Simulation summary

r²SCAN on HSE06 geometries predicts that a pair made of N incorporated on the O sublattice and N incorporated on the O sublattice in argutite (GeO₂) (charge 0, spin 1, about C2h symmetry, nucleus: O with 3 Ge at 1.88 to 1.90 Å, 2.47 Å from the atom with the most spin, mean of 2 alike) (remark: in a test radical the isotropic part was over 25% off the all-electron value) has an isotropic hyperfine parameter a for ¹⁷O of 2.93 MHz and a ¹⁷O anisotropic HFCC A_aniso (A∥ = A_iso + 2A_aniso) of -0.84 MHz.
r2SCAN predicts that Zn segregated at the Σ7 (321)[-111] symmetric tilt grain boundary in fcc Ir (solute swapped for an Ir atom 2.0 Å from the plane of the boundary, one per 0.83 nm² of boundary area) (remark: this method missed its lab check) has an E_seg vs. substitutional solute in bulk Ir (E_seg < 0: segregation favored) of -0.08 eV.
ωB97M-V/SMD//B3LYP-D4 predicts that the first transition state in the aqueous cleavage of the Si-O bond of Si(OSiH3)(CH3)2-OSiH3 (a cluster model of a low-k organosilicate) by OH⁻ with N(CH3)4⁺ (3 further explicit waters, etchant at 1 mol/L, its parts already together, associative path; at this point: Si-O forms) has a Si-O Wiberg bond order (bond to the leaving group) of 0.69, an IAO charge on the central Si atom of 1.66 e, an intrinsic atomic orbital (IAO) charge of the departing oxygen of -1.00 e and a Wiberg bond index of the forming Si–O bond of 0.17.
r²SCAN on r²SCAN+rVV10 geometries predicts that a t-HfO₂ (001) slab in vacuum (P42/nmc, 6 cation layers) (indices based on a 3.6 × 3.6 × 5.2 Å unit cell, -3% in-plane biaxial strain, no adsorbates) (remark: not checked against measurements; it may have no barrier to the lower form; only metastable) has a surface energy γ (mean of both faces, relative to the equally strained crystal) of 1.4 J/m^2, an excess energy over the strain-free bulk monoclinic polymorph (P21/c) of 628.5 meV per cation and an abs(E_vac(top face) − E_vac(bottom face)) of 0.00 eV.
r²SCAN-D4/SMD//B3LYP-D4 predicts that In-N bond breaking by H2O in the water-solvated In(OH)F(H₂O)-NHIn(OH)₂(H₂O) cluster model of InN (hydrolysis pathway, in pure water, 3 extra water molecules treated explicitly) (remark: this method missed its lab check; the metal has fewer neighbors than in many solids, so may react far more easily than its film; the metal may hold too few waters; ωB97M-V's barriers on metals are below measured ones; forms with a further bridge, which can be much lower, were left out) has a Gibbs free energy barrier at 25 °C (largest rise from the reactants or any preceding minimum) of 58.3 kJ mol⁻¹ and a log10 of the per-bond transition state theory rate in s⁻¹ at 25 °C in pure H2O of 2.6.
HSE06-D3(BJ) on r²SCAN+rVV10 geometries gives the SnSSe-on-SnS₂ bilayer with the SnSSe layer ordered Se-Sn-S upward, in the intermediate stacking midway between AbC AbC and AbC BcA (bottom-up stacking notation, uppercase anions, strained into a commensurate 1×1 cell) (remark: not checked against measurements; sensitive to the layer spacing, which this method didn't relax) a total energy relative to the AbC AbC-stacked bilayer of 30.94 meV per unit cell.
r²SCAN+rVV10 gives the reaction P-O + H2S → P-SH + H-O of one molecule with one P-O bond in phosphosilicate glass with one P to eight Si (modelled as Si32P4O74) (at one 1.58 Å bond picked as typical, with the attacked P bonded to 4 O, and the leaving O to 2 P at an angle of 132° to the bond, before the molecule comes) (remark: the glass is a bond-switching model) a Bader charge on the attacked P atom of 3.76 e and a q_Bader(leaving O) of -1.55 e.
r²SCAN + T-matrix and Boltzmann transport gives Mn on In's site in bixbyite In2O3 [Ia-3] (C2-symmetric In site, charge +2, 2 unpaired electrons, no free-carrier scattering, 1e20 defects/cm³) (remark: this method missed its lab check on dopants that give free carriers; the defect's scattering is probably a little low; leaves out scattering by the defect's spin or reorientation; sensitive to a small gap between the defect's levels) a relative decrease in lattice thermal conductivity κ_L at 300 K of 13 % and an excess thermal resistivity at 300 K of 11 m K/kW.
DD-r²SCAN predicts that a vacancy of Ga next to interstitial H in zinc-blende GaAs [F-43m] (in its lowest form at each charge) has a (−/2−) CTL above the VBM of 0.48 eV, a pressure derivative of the (-1/-2) level position above the valence-band maximum of -8 meV/GPa and a pressure coefficient of the depth of the (-1/-2) charge transition level below the conduction band edge of 121 meV/GPa.
RPBE//r²SCAN+rVV10 predicts that the reaction O-H* + WF6 → O-WF5* + HF (first ligand exchange) on O-terminated TiN(111) (O in all next-layer N positions) with H on one O in three (surface cell area 0.93 nm²) (remark: r2SCAN+rVV10 missed its lab check on barriers) has an activation barrier from the adsorbed state of 1.30 eV, a saddle-point energy relative to the separated reactants of 1.07 eV, a barrier for the back reaction of the adsorbed products of 0.53 eV and a max(E_j − E_i) over all states i and later states j of the reaction path, including the desorbed state of 1.30 eV.
RPBE//r²SCAN+rVV10 gives the ligand transfer O* + BF3 → O-BF2* + F*, which hands F to a top Al atom (originally bonded to 3 O) on bare α-Al2O3(0001) (1.37 nm² cell) (remark: not checked against measurements) a reactant adsorption energy before reaction (negative means binding) of -0.84 eV.
optB86b-vdW on r²SCAN geometries gives Zr migration by the vacancy mechanism in Hf [P63/mmc] (on Hf's site, paired with a vacancy of Hf) (remark: not checked against measurements) a migration energy for three-dimensional diffusion of 0.94 eV, a highest saddle-point energy for solute jumps, relative to the most stable solute–vacancy pair of 0.72 eV and a solute–vacancy binding energy (positive = attractive) of 0.03 eV.
LAK on r²SCAN geometries predicts that an O atom (bonded to 1 In, 1 Ga and 1 Zn; to 3 In and 1 Zn without the defect; 2.58 Å from the defect) at an O vacancy (charge +2; the missing O was bonded to 2 In and 1 Ga; nearest metals Ga at 1.3 Å, In at 2.4 Å, In at 2.5 Å, Zn at 2.9 Å and In at 3.3 Å) in amorphous oxide with a metal composition of In:Ga:Zn = 10:1:1 (remark: such values missed their lab check; a learned potential made the glass; includes a lasting rearrangement of the glass) has a ¹⁷O quadrupolar coupling constant C_Q of 5.50 MHz.
harmonic transition-state theory on r²SCAN+rVV10//rev-vdW-DF2 predicts that adsorbed Si₂H₆ → adsorbed SiH₃SiH₂ + adsorbed H on Co/Si-terminated CoSi(100) bearing 2.6 acac ligands per nm² (1.56 nm² cell, acac: acetylacetonate) (remark: the same calculation in rev-vdW-DF2 missed its lab check on clean surfaces' barriers; the slab's lower magnetic state isn't used) has a log10 of the reverse reaction rate per site in s⁻¹ at unit coverages and 300 °C of 7.3 and a log10(reaction probability per collision from the gas) at 300 °C, site blocking by the layer ignored of -0.1.
rev-vdW-DF2//r²SCAN+rVV10 predicts that the reaction MnBr* + Cl* → Mn vacancy + MnClBr(g) at a top Mn atom (originally bonded to 5 Cl) on MnCl₂ (10-14) (surface unit cell of 1.58 nm²) (remark: not checked against measurements) has an etch product desorption energy of 2.32 eV.
r²SCAN on r²SCAN+rVV10 geometries gives a freestanding (100)-oriented antipolar Pbca ZrO₂ thin film with a thickness of 6 cation layers (O exchanged for NH on both surfaces at 1 per 27 Å² each, indexed to lattice parameters 10.1, 5.3 and 5.1 Å) (remark: not checked against measurements; the bare film is only metastable) an E(products) − E(reactants) per O replaced by NH when the bare slab reacts with NH₃ and liberates H₂O of 1.244 eV.
r2SCAN predicts that Os diffusion via vacancies in RhSi [Pnma, no. 62] (substitutional on the Rh site, paired with a Rh vacancy, b < a < c setting) (remark: this method missed its lab check) has an activation energy of diffusion at a fixed vacancy concentration of 3.09 eV.
r²SCAN ΔSCF on HSE06 geometries predicts that an O atom (bonded to 2 Si at 1.60 to 1.62 Å with an angle of 131°; 2.3 Å from the defect's centre; 3.8 Å into the amorphous SiO2 from the interface) at an O vacancy with added 2 F (charge 0; 5.3 Å into the amorphous SiO2 from the interface) in a stack of atomistic model 2 of the all-amorphous SiO₂-on-InGaZnO₄ stack (remark: atoms' shifts narrowly missed their lab check; one small model of the interface; includes this model's interface dipole) has an O 1s chemical shift from the average binding energy in the bulk-like region of the amorphous InGaZnO₄ in the absence of the defect of 2.15 eV.
transition-state theory on ωB97M-V//r²SCAN+rVV10 gives the etch step CHF3(g) → CF2 (on 1 C and 1 Si) + F (on 1 Si) + H (on 1 C) (CHF3 breaking its C-F bond) on bare (11-20) face of 4H-SiC (surface unit cell of 1.07 nm²) (remark: not checked against measurements; other bonds change too) a log10 of the reaction rate per free site (s⁻¹) from the gas at 1 Torr and 250 °C of 4.0, a log10 of the reaction rate per free site (s⁻¹) from the gas at 1 Torr and 600 °C of 3.4, a log10 k_ads→TS (s⁻¹) at 25 °C, adsorbed state as reactant of 8.7, a log10 k_ads→TS (s⁻¹) at 250 °C, adsorbed state as reactant of 10.3 and a log10 k_ads→TS (s⁻¹) at 600 °C, adsorbed state as reactant of 11.2.
harmonic transition-state theory on rev-vdW-DF2 predicts that the reaction Al(C2H5)3* → Al(C2H5)2* + C2H5* on Al-terminated RuAl(100) precovered with 11.2 F per nm² (1.07 nm² cell) (remark: this method missed its lab check on clean surfaces' barriers; the layer rearranges into a higher form than its reference, and a lower one may exist; it may split as it lands; may be too fast, as any rise to the separated fragments isn't counted) has a log10 k_f(200 °C) in s⁻¹ of 12.1, a log10 k_f(300 °C) in s⁻¹ of 12.2 and a log10 k_f(400 °C) in s⁻¹ of 12.3.
r²SCAN+rVV10 with HSE06 band edges predicts that W incorporated on the Zn sublattice in MgZnSe₂ [P-4m2, no. 115] (ordered alloy, elemental reference states for all atomic chemical potentials) (remark: not checked against measurements) has a formation energy for E_F in the middle of the band gap of 4.22 eV and a stable charge state q at midgap E_F of 1 e.
r2SCAN predicts that an O atom (bonded to 3 In and 1 Ga; 3.07 Å from the defect) at an O vacancy (charge +2; the missing O was bonded to 1 In and 2 Ga; nearest metals Ga at 1.9 Å, Ga at 2.1 Å, In at 2.4 Å, In at 3.4 Å and In at 3.6 Å) in amorphous InGaO_x (In/Ga = 1/1) (remark: such values missed their lab check; a learned potential made the glass; the sign means little, as η is near 1) has a ¹⁷O quadrupolar coupling constant C_Q of -2.55 MHz and an EFG tensor asymmetry of 0.98.
harmonic transition-state theory on RPBE//rev-vdW-DF2 predicts that the surface reaction MoBr₄_ad → MoBr₃_ad + Br_ad on Si-terminated MoSi₂(112) (tetragonal phase) in the presence of 8.1 coadsorbed Cl per nm² (1.24 nm² surface supercell) (remark: the layer has a lower arrangement that the search missed; the saddle has no imaginary mode on a rigid slab; the surface itself rearranges; the layer rearranges into a higher form than its reference, and a lower one may exist; may include a further rebuilding of the surface; may be too fast, as any rise to the separated fragments isn't counted) has a log10(reaction probability per collision from the gas) at 300 °C, site blocking by the layer ignored of -41.1.
r²SCAN+rVV10 gives the reaction Si-O + H2 → Si-H + H-O of one molecule with one Si-O bond in ZrSiO₄ with an amorphous structure (transition state for attack on a representative 1.64 Å Si–O bond, attacked Si coordinated by 4 O, leaving O by 2 Si at 120° to that bond) (remark: a learned potential made the glass; other bonds change too; the highest of 2 saddles) a Bader charge on the attacked Si atom of 3.19 e, a q_Bader(leaving O) of -1.53 e, a Bader charge q of the attacking H from the incoming molecule of -0.60 e and a transferred-H Bader charge of 0.56 e.